{"formula": "Sc₃AlO₆", "sg": "R3", "case": "lattice fixed to that of Ga₃AlO₆", "xc": "optB86b-vdW", "calculated direct band gap [eV]": 4.745}
{"formula": "AuCu₃O₂", "sg": "R3̄m", "xc": "DFT (PBE)", "remark": "doubtful: the gap is so narrow that the bands may be crossed or inverted", "calculated direct band gap [eV]": 0.188}
{"formula": "ordered In₀.₅Ga₀.₅Se", "case": "nanosheet", "xc": "revPBE", "calculated direct band gap [eV]": 1.405}
{"formula": "ordered Ga₀.₇₅Al₀.₂₅P", "sg": "P4̄m2", "case": "lattice fixed to that of Ga₃AlAs₄", "xc": "GW (G₀W₀@PBE)", "calculated direct band gap [eV]": 1.520}
{"formula": "ordered Sn₀.₅Ge₀.₅O₂", "sg": "Cmmm", "case": "+3% (001) biaxial strain", "xc": "HSE03", "calculated direct band gap [eV]": 2.310}
{"formula": "GeSi₂O₆", "sg": "C2", "case": "+1% (001) biaxial strain", "xc": "r2SCAN meta-GGA", "calculated direct band gap [eV]": 5.386}
{"formula": "TaNbO₅", "sg": "I4mm", "xc": "HSE06@PBE", "calculated direct band gap [eV]": 3.167}
{"formula": "spinel magnesium gallium oxide", "sg": "Fd3̄m", "case": "pressure: 1.5 GPa", "xc": "HSE06@PBE", "calculated direct band gap [eV]": 5.082}
{"formula": "GaNbC₂", "sg": "P6₃mc", "case": "lattice fixed to that of GaVC₂", "xc": "HSE06 hybrid DFT", "calculated direct band gap [eV]": 0.977}
{"formula": "CdI₂ (cadmium diiodide)", "case": "nanosheet", "xc": "DFT (PBEsol)", "calculated direct band gap [eV]": 2.655}
{"formula": "ordered Mg₂Sn₀.₅Si₀.₅O₄", "sg": "P3m1", "case": "under uniaxial strain of +1.5% in the [0001] direction, other dimensions fixed", "xc": "DFT-LDA", "calculated direct band gap [eV]": 2.784}
{"formula": "Li₂TiWO₆", "sg": "R3", "case": "-2.4% [0001] uniaxial strain", "xc": "RPBE", "calculated direct band gap [eV]": 2.924}
{"formula": "HfSnO₄", "sg": "P4/mmm", "xc": "HSE06 hybrid DFT", "calculated direct band gap [eV]": 2.384}
{"formula": "ordered Mg₀.₅Zn₀.₅GeO₂", "sg": "P3m1", "xc": "HSE06@PBE", "calculated direct band gap [eV]": 2.372}
{"formula": "thortveitite-type Mg2As2O7", "sg": "C2/m", "case": "+1% biaxial strain in the (001) plane", "xc": "PBE0@PBE", "calculated direct band gap [eV]": 5.637}
{"formula": "V₃N₅", "sg": "Cmcm", "case": "lattice fixed to that of Ta₃N₅", "xc": "revPBE", "remark": "doubtful: the gap is so narrow that the bands may be crossed or inverted", "calculated direct band gap [eV]": 0.482}